First-principles data

Q: What does r²SCAN+rVV10 give for CaBa2Po3 (P-3m1, #164)?
A: The average electron effective mass is 0.37 m0.